With HSE06+SOC, we obtain for Cu1 Ge1 P3 Si1 in Cm, #8 an average electron effective mass of 0.31 m0.
Calculations on Ag1 F6 Mn1 in P-1, #2 with r2SCAN+U yield an average electron effective mass of 3.20 m0.